{"formula": "tantalum trialuminide (Al₃Ta)", "sg": "I4/mmm, #139", "case": "stoichiometric crystal, D022 structure", "xc": "r2SCAN + transition-state theory with r2SCAN vibrations", "remark": "this method missed its lab check on diffusion in compounds; a lower path may exist", "activation energy for net-transport (non-tracer) diffusion of Ta in the basal plane at 300 °C [eV]": 4.32, "common logarithm of the basal-plane net-transport diffusivity (not the tracer value) of tantalum in cm²/s at 100 °C": -59.0, "common logarithm of the basal-plane net-transport diffusivity (not the tracer value) of tantalum in cm²/s at 300 °C": -38.6, "common logarithm of the basal-plane net-transport diffusivity (not the tracer value) of tantalum in cm²/s at 400 °C": -32.9, "D0,⟂c(Ta), net-transport diffusion coefficient, not tracer [cm²/s]": 0.3, "basal-plane activation volume ΔV* of the net-transport diffusion coefficient of Ta (not the tracer coefficient) [atomic volumes]": 1.62}
{"formula": "ditantalum silicide (Ta₂Si)", "sg": "I4/mcm, #140", "case": "0.2 at.% excess Si", "xc": "RPBE + transition-state theory with r2SCAN vibrations", "remark": "the same calculation in r2SCAN missed its lab check on diffusion in compounds; a lower path may exist", "activation energy for net-transport (non-tracer) diffusion of Ta in the basal plane at 300 °C [eV]": 4.51, "common logarithm of the basal-plane net-transport diffusivity (not the tracer value) of tantalum in cm²/s at 100 °C": -63.4, "common logarithm of the basal-plane net-transport diffusivity (not the tracer value) of tantalum in cm²/s at 300 °C": -42.1, "common logarithm of the basal-plane net-transport diffusivity (not the tracer value) of tantalum in cm²/s at 400 °C": -36.2}